Simulation summary

- gas-phase dissociative electron attachment e⁻ + In(tBu)2 → In(tBu) + tBu⁻: PBE0-D3(BJ)//ωB97X-D3(BJ) (remark: not checked against measurements) thermodynamic energy threshold E_thr at 0 K 0.89 eV
- gas-phase dissociative electron attachment e⁻ + SnMeBr2 → SnMeBr⁻ + Br: r2SCAN-D4//ωB97X-D3(BJ) (remark: not checked against measurements) thermodynamic energy threshold E_thr at 0 K 0.87 eV
- fragmentation of an isolated C₂F₄ molecule into CF₂⁻ and CF₂ upon electron attachment, parent molecule: tetrafluoroethylene: CCSD(T)//ωB97X-D3(BJ) (remark: not checked against measurements) thermodynamic energy threshold E_thr at 0 K 2.68 eV
- the gas-phase ion-pair formation e⁻ + BHMe → BMe⁺ + H⁻ + e⁻: PBE0-D3(BJ)//ωB97X-D3(BJ) (remark: not checked against measurements) thermodynamic energy threshold E_thr at 0 K 11.26 eV